Calculated properties

The reaction O-[C4H12NSi]* + AlMe2(OiPr) → O-AlMe(OiPr)* + [C4H12NSi]Me (AlMe2(OiPr) = isopropoxodimethylaluminium) at a full inhibitor layer of bis(dimethylamino)dimethylsilane (bound by SiMe2(NMe2)2 + H* → SiC4H12N* + C2H7N; 1.8 per nm²) on OH-terminated amorphous Al2O3 (7.2 OH nm⁻²) (surface cell area 1.11 nm²) was studied in r2SCAN+rVV10 (remark: one patch of a glass that a learned potential made; the slab has a lower form), where its d(Si–C) of the reacting pair at the TS equals 2.11 angstrom, its d(Al–O) of the reacting pair at the TS equals 1.95 angstrom, its d(Si–O) of the reacting pair at the TS equals 1.77 angstrom and its d(Al–C) of the reacting pair at the TS equals 2.29 angstrom.